Calculated properties

Calculations on initially bare Si0.5Ge0.5(100), with buckled dimers (p(2×2)), after adsorbing 1.6 H per nm² (1.23 nm² cell) with r²SCAN+rVV10 (remark: from a provisional projection; one random arrangement of the alloy) yield an average ICOHP of the H-Si bonds for added H coordinated to 1 Si of -6.08 eV and a mean ICOBI per H–Si bond, added H with 1 Si neighbours of 0.93.